Calculated properties

α-cristobalite SiO2(101) with 2.4 OSiMe3 and 2.4 OH per nm², reaction O-H* + HfCl4 → O-HfCl3* + HCl (first ligand exchange), in-plane supercell area 1.63 nm²; RPBE//r2SCAN+rVV10 (remark: r2SCAN+rVV10 missed its lab check on barriers); activation energy from the adsorbed state: 0.74 eV; TS energy vs. separated reactants: 2.01 eV; reverse activation energy from the adsorbed products: 0.26 eV; overall reaction barrier, maximum energy rise from any state to a subsequent state, including product desorption: 2.01 eV
H-terminated Si(111) with one H per top-layer Si atom, etch step (*Si)GeCl3 + H(g) → *Si• + GeHCl3(g) (H• breaking the last Ge-Si back bond, from the Ge side), 1.15 nm² slab cell; RPBE//r2SCAN+rVV10 (remark: r2SCAN+rVV10 missed its lab check on barriers; its electronic state is in doubt; semilocal DFT tends to lower or remove radicals' barriers; the saddle covers only a later part of the step); activation energy from the initial state: 0.17 eV; overall activation energy with desorption included, taken as the largest climb from any state to a later one: 0.17 eV